Within HSE06, Na2MgSnSe4 (space group I-4) is found to have an average electron effective mass of 0.28 m₀.
Within r²SCAN, substitutional Sr on the Ba site (SrBa) in BaCa2Au2 (space group Cmc2_1) (sublattice concentration 1/6) is found to have an energy of substitution of 0.00 eV.